Zn2MoHf2 (Cmmm), W dopant on a Mo site (WMo), on 1 of 7 sublattice sites by hybrid DFT (HSE06) -> density of states within about 0.4 eV of the Fermi level 0.520 states/eV per atom